DFT results

The (221) surface of Y3GaTe6 (Cmc2_1, no. 36) was studied in r2SCAN meta-GGA, where its surface energy per unit area equals 0.38 J/m².
Within r²SCAN+U, the (12-1) surface of NiCr2O7 (P21) is found to have a surface energy per unit area of 0.35 J/m².
The (101) surface of tetragonal Sr2MgTeO6 was studied in r2SCAN meta-GGA (remark: may be polar), where its surface energy per unit area equals 2.10 J/m².
The (210) surface of Fe3Ni (Pm-3n, no. 223) was studied in r2SCAN meta-GGA, where its surface energy per unit area equals 2.39 J/m².
Within r2SCAN meta-GGA, the (10-12) surface of LuTaB4 (P6/mmm) is found to have a surface energy per unit area of 2.74 J/m².
The (111) surface of CdGa3SnP5 (P1, no. 1) was studied in r²SCAN+rVV10, where its surface energy per unit area equals 1.05 J/m².
The (310) surface of molybdenum monoboride (P2_1/m, no. 11) was studied in r2SCAN meta-GGA, where its surface energy per unit area equals 2.54 J/m².
The (100) surface of ordered Y2In0.5Al0.5Si2 (P4/m, no. 83) was studied in r2SCAN meta-GGA, where its surface energy per unit area equals 1.01 J/m².